DFT results

Au2Al2Se3Te in C2 by rMGGAC (remark: doubtful) -> directional harmonic mean hole mass ⟨1/m_h*⟩⁻¹ 0.790 mₑ
InGa6P7 in I-4m2 by BEEF-vdW -> directional harmonic mean hole mass ⟨1/m_h*⟩⁻¹ 0.210 mₑ
cubic Ca1 Mg7 Se8 in F-43m by PBEsol (remark: doubtful) -> directional harmonic mean hole mass ⟨1/m_h*⟩⁻¹ 0.755 mₑ
Ca4N2HI in R-3m by optB88-vdW -> directional harmonic mean hole mass ⟨1/m_h*⟩⁻¹ 0.639 mₑ
monoclinic Br1 Mg1 P1 Se2 in C2/m by PBEsol -> directional harmonic mean hole mass ⟨1/m_h*⟩⁻¹ 0.742 mₑ, Hill shear modulus 18.21 GPa, isotropic Young's modulus in the Voigt–Reuss–Hill (VRH) scheme 44.54 GPa, isotropic Poisson ratio (VRH) 0.223, longitudinal sound velocity v_l (polycrystalline) 3.513 km/s
monoclinic Br2 Cl1 I1 Pt1 in C2/m by HSE06+D3(BJ) -> directional harmonic mean hole mass ⟨1/m_h*⟩⁻¹ 1.536 mₑ
monoclinic Mg3 S2 Se1 Te2 Zn2 in Cm by r2SCAN (remark: doubtful) -> directional harmonic mean hole mass ⟨1/m_h*⟩⁻¹ 0.649 mₑ
In2Ga2SeS3 in Pm by r2SCAN+SOC -> directional harmonic mean hole mass ⟨1/m_h*⟩⁻¹ 0.730 mₑ, energy of mixing ΔE_mix (reference states: InGaS2 and InGaSe2, both in space group P21/m) 7.095 meV/atom
Sr2Ag2HfSe5 in C2/m by r2SCAN -> directional harmonic mean hole mass ⟨1/m_h*⟩⁻¹ 0.399 mₑ, Hill shear modulus 26.80 GPa, isotropic Young's modulus in the Voigt–Reuss–Hill (VRH) scheme 69.74 GPa, isotropic Poisson ratio (VRH) 0.301, longitudinal sound velocity v_l (polycrystalline) 3.853 km/s
trigonal Be3 S8 Zn5 in P3m1 by PBEsol -> directional harmonic mean hole mass ⟨1/m_h*⟩⁻¹ 0.534 mₑ, Hill shear modulus 40.83 GPa, isotropic Young's modulus in the Voigt–Reuss–Hill (VRH) scheme 105.4 GPa, elastic tensor component C11 136.6 GPa, elastic tensor component C12 58.47 GPa
Ba3SSe2 in P-3m1 by LDA -> directional harmonic mean hole mass ⟨1/m_h*⟩⁻¹ 0.500 mₑ
monoclinic Cs1 In1 Rb1 Te2 Tl1 in Pm by PBEsol -> directional harmonic mean hole mass ⟨1/m_h*⟩⁻¹ 0.808 mₑ, Hill shear modulus 5.94 GPa, isotropic Young's modulus in the Voigt–Reuss–Hill (VRH) scheme 15.66 GPa, ω_max(Γ) of the simulation cell 127.2 1/cm, energy of mixing ΔE_mix (reference states: Cs2TlInTe2 and Rb2TlInTe2, both in space group Pm) -1.214 meV/atom, isotropic Poisson ratio (VRH) 0.317
Sn2Ge2SeTe3 in R3m by r2SCAN+rVV10 -> directional harmonic mean hole mass ⟨1/m_h*⟩⁻¹ 0.301 mₑ
Ca2LaNbO6 in I4/m by WC (remark: doubtful) -> directional harmonic mean hole mass ⟨1/m_h*⟩⁻¹ 1.637 mₑ
Cs2TlPO4 in Imm2 by PBEsol (remark: doubtful) -> directional harmonic mean hole mass ⟨1/m_h*⟩⁻¹ 2.540 mₑ
trigonal Be1 Se6 Zn5 in P3m1 by optB86b-vdW+U -> directional harmonic mean hole mass ⟨1/m_h*⟩⁻¹ 0.339 mₑ
Al4NP3 in Cm by vdW-DF-cx -> directional harmonic mean hole mass ⟨1/m_h*⟩⁻¹ 0.370 mₑ
rhombohedral Ga1 In2 N5 Y2 in R-3m by PBEsol -> directional harmonic mean hole mass ⟨1/m_h*⟩⁻¹ 0.655 mₑ, Hill shear modulus 70.65 GPa, isotropic Young's modulus in the Voigt–Reuss–Hill (VRH) scheme 187.2 GPa, elastic tensor component C11 310.1 GPa, elastic tensor component C12 135.8 GPa
ZnPSe2S in P-1 by PBEsol+D3(BJ) -> directional harmonic mean hole mass ⟨1/m_h*⟩⁻¹ 0.587 mₑ, energy of mixing ΔE_mix (reference states: ZnPS3 and ZnPSe3, both in space group R-3) 3.123 meV/atom
orthorhombic Al1 N6 Sc5 in Pmmm by r2SCAN -> directional harmonic mean hole mass ⟨1/m_h*⟩⁻¹ 0.366 mₑ
rhombohedral I6 K1 La1 Tl2 in R3 by SCAN -> directional harmonic mean hole mass ⟨1/m_h*⟩⁻¹ 1.293 mₑ
monoclinic Al2 Ca3 Ga1 Nb1 O14 Si2 in C2 by r2SCAN (remark: doubtful) -> directional harmonic mean hole mass ⟨1/m_h*⟩⁻¹ 3.312 mₑ
monoclinic Pb2 S3 Se1 Zn2 in Pm by r2SCAN+rVV10 -> directional harmonic mean hole mass ⟨1/m_h*⟩⁻¹ 0.733 mₑ
trigonal Al2 In1 O6 Sc1 in P-3m1 by r2SCAN -> directional harmonic mean hole mass ⟨1/m_h*⟩⁻¹ 1.589 mₑ